Simulation summary

At the DFT (r2SCAN) level, Mn2CoGe [F-43m] (-0.75% uniaxial strain along [001]) shows a lowest q = 0 optical phonon frequency ν_opt (minus sign if imaginary) of 154.1 cm^-1.
According to AK13, Al6N2PAs3 [P3m1] has a calculated band gap of 0.28 eV.